First-principles data

* ZrMnSb₂ in C2/m, 121Sb Mössbauer spectrum: r²SCAN mean isomer shift δ with respect to InSb 0.23 mm/s
* Ba2MgRh4Sb3 in P-4m2, 121Sb Mössbauer spectrum: r²SCAN mean isomer shift δ with respect to InSb 1.56 mm/s
* CrFeSb4 in P2/m, 121Sb Mössbauer spectrum: r²SCAN mean isomer shift δ with respect to InSb -0.49 mm/s
* Ba₂RhPd₃Sb₄ in P-4m2, 121Sb Mössbauer spectrum: r²SCAN mean isomer shift δ with respect to InSb 0.27 mm/s